Simulation summary

crystal	symmetry	functional	result
D022 TaNi3	-	r2SCAN meta-GGA	magnetic moment 0.00 μ_B/atom
SrLa2H8	I4/mmm	a fit to the RPA's screening (on r2SCAN's bands)	inverse range of the dielectric screening 1.27 Å⁻¹
K4Ni3F12	P4/mmm	r2SCAN+U	crystal density 3.64 g/cc; formation energy ΔE_cp relative to the most competing phases 13 meV atom⁻¹
LaRhPb2	Cmcm	r2SCAN meta-GGA	volume 25.3 Å^3/atom